Simulation summary

Crystal & Case & Functional & Remark & Result \\
\hline
wurtzite-type AlN with scandium substituted on 16.7% of the cation sites & (0001) film, -1% biaxial strain, one Al$_{40}$Sc$_8$N$_{48}$ SQS & r2SCAN+rVV10 & the same calculation in HSE06 missed its lab check & calculated band gap (counting any defect levels) 4.42 eV \\
polar o-ZrO$_2$ with 3.12% of the cations replaced by Co and 1.56% of the O sites left vacant as compensation & zero external stress, random alloy modelled by one Zr$_{31}$CoO$_{63}$ SQS & LDA & not checked against measurements & calculated band gap (counting any defect levels) 0.37 eV \\
monolayer InSe on a polar monolayer of α-In2Se3-type Ga2Te3 & 1×1 on 1×1 cells, the polar layer strained to fit, the polar layer's dipole away from InSe, which lies on its sixfold side & rev-vdW-DF2 with spin-orbit coupling & not checked against measurements; rough, as the gap is nearly or fully closed; a negative gap means that bands overlap & calculated band gap -0.08 eV \\
sphalerite-structure AlN:(Mg,Zr) with 25 at.% Mg and 25 at.% Zr relative to all cations & zero external stress, random alloy modelled by one Al$_{24}$Mg$_{12}$Zr$_{12}$N$_{48}$ SQS & LDA & the same calculation in HSE06 missed its lab check & calculated band gap (counting any defect levels) 1.50 eV \\
polar o-HfO$_2$ with 3.12% of the cations replaced by Ca and 1.56% of the O sites left vacant as compensation & +2% biaxial strain relative to the polar phase's (001) plane, lowest-energy orientation for this phase, one Hf$_{31}$CaO$_{63}$ SQS cell & HSE06 on r2SCAN+rVV10 geometries & not checked against measurements & calculated band gap (counting any defect levels) 5.25 eV \\
ZrO$_2$ (Pca2₁) & film orientation (111), biaxial strain ε = -2% & HSE06 on r2SCAN+rVV10 geometries & not checked against measurements & calculated band gap 5.57 eV \\
baddeleyite-type (P21/c) Hf$_{0.5}$Zr$_{0.5}$O$_2$ with Si substituting 3.12% of the cations and uncompensated vacancies on 1.56% of the O sites & zero external stress, random alloy modelled by one Zr$_{16}$Hf$_{15}$SiO$_{63}$ SQS & HSE06 & not checked against measurements & calculated band gap (counting any defect levels) 1.80 eV \\
Pca2_1 ZrO$_2$:(Al,Y) with 6.25% Al and 6.25% Y on the cation sublattice and 3.12% charge-compensating V_O on the O sublattice & zero external stress, random alloy modelled by one Zr$_{28}$Al$_2$Y$_2$O$_{62}$ SQS & r²SCAN & not checked against measurements; a more distorted form of the stress-free polar phase is lower & calculated band gap (counting any defect levels) 3.88 eV \\
perovskite SrTiO3 with 4 Ba for Sr in 8 formula units & one quasi-random cell, (001) film clamped to the lattice of LaNiO3, space group P42mc & DD-PBE0 on r2SCAN+rVV10 geometries & not checked against measurements; functionals give different forms of the perovskite cell; for one orientation of the dopants & calculated band gap 3.59 eV \\
layered hexagonal Al$_{0.75}$Sc$_{0.25}$N alloyed with Ga (16.7% of the cation sublattice), flat layers imposed & pinned to the wurtzite polymorph's (0001) surface mesh, biaxial in-plane strain of +2%, cation disorder from a single Al$_{28}$Sc$_{12}$Ga$_8$N$_{48}$ SQS & HSE06 on r2SCAN+rVV10 geometries & this method missed its lab check & calculated band gap (counting any defect levels) 3.02 eV \\
α-phase In$_2$Se$_3$ monolayer & relaxed from a polar start, fourfold metal below and sixfold above & HSE06 on r2SCAN+rVV10 geometries & not checked against measurements; another form is lower than the polar one & calculated band gap 1.56 eV \\
polar o-HfO$_2$ with 12.5% of the cations replaced by Gd and 3.12% of the O sites left vacant as compensation & zero external stress, random alloy modelled by one Hf$_{28}$Gd$_4$O$_{62}$ SQS & r2SCAN+rVV10 & not checked against measurements; 4f levels left out & calculated band gap (counting any defect levels) 4.23 eV \\
zinc blende Al0.75Sc0.25N with Ga on 50% of the cation sites & stress-free, one quasi-random Ga24Sc12Al12N48 cell & LDA & the same calculation in HSE06 missed its lab check & calculated band gap (counting any defect levels) 2.99 eV \\
polar o-Hf$_{0.5}$Zr$_{0.5}$O$_2$ with 6.25% of the cations replaced by Ga and 1.56% of the O sites left vacant as compensation & +2% biaxial strain relative to the polar phase's (001) plane, lowest-energy orientation for this phase, one Hf$_{15}$Zr$_{15}$Ga$_2$O$_{63}$ SQS cell & HSE06 on r2SCAN+rVV10 geometries & not checked against measurements & calculated band gap (counting any defect levels) 5.08 eV \\
Al,F-codoped t-HfO$_2$ (P42/nmc) with 12.5% Al on the cation sublattice and 6.25% F on the anion sublattice & zero external stress, random alloy modelled by one Hf$_{28}$Al$_4$O$_{60}$F$_4$ SQS & HSE06 on r2SCAN+rVV10 geometries & not checked against measurements; the tetragonal cell is distorted, and is tetragonal only on average & calculated band gap (counting any defect levels) 6.10 eV \\
wurtzite Zn$_{0.67}$Mg$_{0.33}$O with titanium substituted on 2.08% of cation sites and a compensating cation-vacancy concentration of 2.08% of cation sites & zero external stress, random alloy modelled by one Zn$_{30}$Mg$_{16}$TiO$_{48}$ SQS & HSE06 on r2SCAN+rVV10 geometries & this method missed its lab check & calculated band gap (counting any defect levels) 3.00 eV \\
anatase TiO$_2$:Pb (1 Pb replacing Ti, 1 O vacancy, 16-formula-unit cell) & most stable of the arrangements considered, mechanically free, symmetry Pm & DD-PBE0 on r2SCAN+rVV10 geometries & not checked against measurements & calculated band gap 3.19 eV \\
Ti-doped monoclinic ZrO$_2$ (P21/c) with 6.25% of cation sites substituted & +1% biaxial strain relative to the polar phase's (001) plane, lowest-energy orientation for this phase, one Zr$_{30}$Ti$_2$O$_{64}$ SQS cell & HSE06 on r2SCAN+rVV10 geometries & not checked against measurements & calculated band gap (counting any defect levels) 4.70 eV \\
sphalerite-structure Ga$_{0.75}$Sc$_{0.25}$N:La (8.33 at.% of cations) & zero external stress, random alloy modelled by one Ga$_{32}$Sc$_{12}$La$_4$N$_{48}$ SQS & HSE06 on r2SCAN+rVV10 geometries & this method missed its lab check & calculated band gap (counting any defect levels) 2.98 eV \\
tetragonal (P42/nmc) HfO$_2$:Co with Co at a cation-site fraction of 6.25% and compensating V_O at an O-site fraction of 3.12% & zero external stress, random alloy modelled by one Hf$_{30}$Co$_2$O$_{62}$ SQS & HSE06 on r2SCAN+rVV10 geometries & not checked against measurements; the tetragonal cell is distorted, and is tetragonal only on average & calculated band gap (counting any defect levels) 4.85 eV \\
non-polar orthorhombic (Pbcn) HfO2 with uncompensated vacancies on 3.12% of the O sites & supercell of Hf$_{32}$O$_{62}$, σ$_{ij}$ = 0 for all components & r²SCAN & not checked against measurements & calculated band gap (counting any defect levels) 1.42 eV \\
Pca2₁ HfO$_2$ with Y on 6.25% and Ta on 6.25% of the cation sites & (001) film, -2% biaxial strain, one Hf$_{28}$Y$_2$Ta$_2$O$_{64}$ SQS & HSE06 on r2SCAN+rVV10 geometries & not checked against measurements & calculated band gap (counting any defect levels) 5.39 eV \\
sphalerite-structure ZnO:Ca (33.3 at.% of cations) & zero external stress, random alloy modelled by one Zn$_{32}$Ca$_{16}$O$_{48}$ SQS & LDA & the same calculation in HSE06 missed its lab check & calculated band gap (counting any defect levels) 1.67 eV \\
monoclinic (P21/c) ZrO2 with Ga on 3.12% of the cation sites, Sc on 3.12% of the cation sites and compensating vacancies on 1.56% of the O sites & stress-free, one quasi-random Zr30GaScO63 cell & HSE06 on r2SCAN+rVV10 geometries & not checked against measurements & calculated band gap (counting any defect levels) 5.16 eV \\